First-principles data

orthorhombic Cs₃H₂F in Immm, orthorhombic
functional: HSE06 hybrid DFT
calculated lowest direct band-gap energy E_dir: 3.782 eV

trigonal ReVS₃Te in P3m1, trigonal, using the MoReS₃Te cell parameters
functional: HSE06+D3(BJ)
DOS near EF (about ±0.2 eV): 0.333 states/eV per atom
spin polarization around the Fermi energy: -30.07 %
largest on-site spin moment: 0.846 μB

monoclinic La₆As₂PSb₃ in C2/m, monoclinic
functional: DFT-LDA
remark: doubtful: it includes the strain energy of another functional's geometry
ΔH_mix relative to La₂AsSb (R3̄m) and La₂PSb (R3̄m): 1.027 meV atom⁻¹

tetragonal InAg₂BSe₄ in I4̄, tetragonal
functional: r2SCAN meta-GGA
remark: without LO-TO splitting
highest-frequency Γ mode without LO–TO splitting: 530 1/cm

tetragonal Mg-La-Pd compound Mg₂La₂Pd in I4/mmm, tetragonal, -1.5% (001) biaxial strain
functional: r2SCAN+SOC
DOS near EF (about ±0.2 eV): 0.772 states/eV per atom
mean in-plane normal stress in the tension-positive convention: -0.923 GPa

trigonal V-Fe compound V₂Fe in P3̄m1, trigonal, under an applied pressure of 2.5 GPa
functional: r2SCAN meta-GGA
remark: without LO-TO splitting
highest-frequency Γ mode without LO–TO splitting: 324 1/cm

CdAs2 in I4122, -0.8% uniaxial strain along [001]
functional: GGA-PBEsol
frequency of the lowest Γ-point optical mode (negative values denote imaginary frequencies): 47.09 1/cm

orthorhombic Zn₂Cl₃Br in Pmm2, orthorhombic
functional: r2SCAN+D3(BJ)
electron effective mass: 0.36 m_e

tetragonal thallium cadmium zinc fluoride Tl₂CdZnF₆ in P4/mmm, tetragonal, +2.4% (001) biaxial strain
functional: GGA-PBEsol
frequency of the lowest Γ-point optical mode (negative values denote imaginary frequencies): -52.45 1/cm
mean electronic dielectric constant ε∞: 3.350
polarization-averaged long-wavelength refractive index: 1.830
refractive index difference ne − no: 0.015

cubic Sc-Ir-Co-Ga compound ScIrCoGa in F4̄3m, cubic
functional: BEEF-vdW
remark: without LO-TO splitting
highest-frequency Γ mode without LO–TO splitting: 277 1/cm

orthorhombic TiHfCN in Pmma, orthorhombic
functional: r2SCAN meta-GGA
calculated band gap: 0.00 eV

monoclinic iodine dioxide fluoride in Cc, monoclinic
functional: PBEsol+D3(BJ)
remark: doubtful: this method may have relaxed the cell to another structure than the given one; without LO-TO splitting
highest-frequency Γ mode without LO–TO splitting: 768 1/cm

InPS3 in Cmc21
functional: TASK
hole conductivity effective mass (directional harmonic mean): 0.588 m_e

cubic barium gold phosphide Ba₂AuP in Fm3̄m, cubic, +0.75% (111) biaxial strain
functional: GGA-PBEsol
energy difference ΔE with respect to the unstrained lattice: 0.790 meV atom⁻¹
mean in-plane normal stress in the tension-positive convention: 0.579 GPa

orthorhombic Ti₂Nb₂CN₂ in Imm2, orthorhombic, using the Nb₂Mo₂CN₂ cell parameters
functional: GGA-PBEsol
electrical resistivity at 300 K: 38.8 μΩ cm

trigonal yttrium indium gallium nitride YIn₂GaN₄ in P3m1, trigonal
functional: GGA-PBEsol
remark: doubtful
total (electronic + ionic) dielectric constant: 13.5